First-principles data

PBEsol gives TiCa4N4 [P-1] ([001] axis strained uniaxially by -1%) a calculated bandgap energy of 1.6 eV.
HISS predicts that Al5Pt3 [Cmmm] has a calculated bandgap energy of 0.0 eV.